DFT results

According to PBE+D3, the (10-10) surface of wurtzite AlN in P63mc (10.7 Å film) (remark: doubtful: it includes the strain energy of another functional's geometry) has a surface energy γ of 2.78 J/m².

Measurements on MgO (phase not stated) find a surface energy of 1.2 J/m² ((100) face, 77 K, effective fracture surface energy, in liquid N2, cleavage). According to rigid-ion Morse (force field), a MgO(100) slab in #136 (11.1 Å film) has a surface energy γ of 0.93 J/m².

At the PBE level, the (110) surface of NbAs2 in I4/mmm (12.0 Å film) (remark: doubtful: it includes the strain energy of another functional's geometry) shows a surface energy γ of 0.69 J/m².

Measurements on Au (Fm-3m) find a mean surface energy of 1.4 J/m² (solid-vapor). At the PBEsol level, a fcc Au(111) slab (21.2 Å film) shows a surface energy γ of 0.98 J/m².

According to r²SCAN, the (110) surface of rock-salt ScS in Fm-3m (7.3 Å film) has a surface energy γ of 1.12 J/m².

According to revPBE, the (11-20) surface of GaAlPSb in R3m (6.2 Å film) (remark: doubtful: it includes the strain energy of another functional's geometry) has a surface energy γ of 0.45 J/m².

At the PBEsol level, a L12 Ag3Mg(111) slab (7.1 Å film) shows a surface energy γ of 1.00 J/m².

According to PBE, a RuOsB4(110) slab in #25 (9.7 Å film) (remark: doubtful: it includes the strain energy of another functional's geometry) has a surface energy γ of 2.02 J/m².

According to PBEsol, a SnSiO4(010) slab in #14 (6.8 Å film) has a surface energy γ of 1.15 J/m².

According to PBE, a FeNi(11-20) slab in #166 (5.0 Å film) has a surface energy γ of 2.19 J/m².

At the r²SCAN level, a Cu2Co(311) slab in #225 (4.9 Å film) (remark: doubtful: it includes the strain energy of another functional's geometry) shows a surface energy γ of 0.53 J/m².

According to PBE, the (001) surface of rock-salt ZrN in Fm-3m (9.1 Å film) (remark: doubtful: it includes the strain energy of another functional's geometry) has a surface energy γ of 1.39 J/m².

According to PBE, an Al2InP3(11-20) slab in #156 (8.0 Å film) has a surface energy γ of 0.72 J/m².

According to PBEsol, a SnCa3H2(110) slab in #63 (13.8 Å film) has a surface energy γ of 0.88 J/m².

At the PBE+D3 level, the (001) surface of Li2AgSn2 in I41/amd (14.9 Å film) shows a surface energy γ of 1.21 J/m².

At the PBEsol level, a Co2C(100) slab in #58 (4.3 Å film) shows a surface energy γ of 2.75 J/m².

According to SevenNet-l3i5 (machine-learned potential), a CoFeTe2(100) slab in #44 (3.9 Å film) has a surface energy γ of 0.20 J/m².

According to r²SCAN+D3(BJ), the (110) surface of GaAlP2 in I-42d (3.9 Å film) has a surface energy γ of 0.91 J/m².

At the r²SCAN level, the (11-20) surface of CoAg in P-6m2 (9.3 Å film) (remark: doubtful: it includes the strain energy of another functional's geometry) shows a surface energy γ of 1.10 J/m².

According to PBEsol, an AgO(101) slab in #131 (5.6 Å film) has a surface energy γ of 0.49 J/m².

According to PET-OMat-S (machine-learned potential), a VBC(11-20) slab in #187 (6.9 Å film) has a surface energy γ of 1.94 J/m².

Experiment gives Cu (Fm-3m) a mean surface energy of 1.65 J/m² (solid-vapour). According to PBE, a hcp Cu(0001) slab (10.5 Å film) has a surface energy γ of 1.31 J/m².

When K (bcc, Im-3m) is measured, the mean surface energy is 0.149 J/m². According to r²SCAN+rVV10, the (001) surface of K in Im-3m (7.8 Å film) (remark: doubtful: it includes the strain energy of another functional's geometry) has a surface energy γ of 0.14 J/m².

According to PBEsol, a CuCoGe2(100) slab in #31 (7.0 Å film) has a surface energy γ of 1.60 J/m².